First-principles data

Formula, Case, Functional, Remark, C_Q(¹⁷O) [MHz]
non-crystalline Ga-Zn oxide of metal composition Ga:Zn = 1:5, "O atom (bonded to 1 Ga and 2 Zn; 3.55 Å from the defect) at an O vacancy holding two H (charge 0; as two H on metals; the missing O was bonded to 2 Ga and 1 Zn; nearest metals Ga at 1.7 Å, Zn at 1.9 Å, Ga at 2.9 Å, Zn at 3.4 Å and Zn at 3.6 Å)", LAK on r2SCAN geometries, such values missed their lab check; a learned potential made the glass; includes a lasting rearrangement of the glass, 3.74
amorphous 3:1:2 indium-gallium-zinc oxide, "O atom (bonded to 2 In and 1 Ga at 1.85 to 2.20 Å), sample 1, generated by quenching, no defect introduced", HSE06 on r2SCAN geometries, such values missed their lab check; a learned potential made the glass, 4.54